Simulation summary

- ScAl3N4 (scandium aluminum nitride) [Cm], (010) surface, 6.5 Å thick layer: DFT-LDA (remark: doubtful: it includes the strain energy of another functional's geometry) specific surface energy 1.97 J/m^2
- rorisite (CaFCl) [P4/nmm], neutral Cl interstitial (Cl_i), periodic cell with 48 atoms: r2SCAN+D4 total spin magnetic moment of the cell 1 μ_B, maximum local spin moment 0.368 μ_B
- zuktamrurite (FeP2), (010) surface, 16.9 Å thick layer: PW91 (remark: doubtful: the gap is so narrow that the bands may be crossed or inverted) calculated bandgap 0.08 eV; vs measured: bulk FeP2 (Pnnm): band gap = 0.37 eV
- willemite-II Si3N4, Al at the Si position (Al_Si), 1 in every 12 substituted: rSCAN calculated maximum bandgap in the neighbourhood of the Fermi energy 4.480 eV, calculated E_LUMO − E_HOMO 0.000 eV; vs measured: undoped Si3N4 (amorphous): band gap = 5.0 eV (approximate value)